Simulation summary

Sc2InN3 in P-3m1
functional: LDA (VWN)
remark: doubtful: it includes the strain energy of another functional's geometry
total energy minus that of the C2/m configuration in which 50% of pairs are unlike: -11.43 meV atom⁻¹